Simulation summary

We ran PBE on CsRbZn₂Br₆ [P6̄m2] and found that its energy of mixing from CsZnBr3 and RbZnBr3 in the P63/mmc structure is 1.040 meV/atom.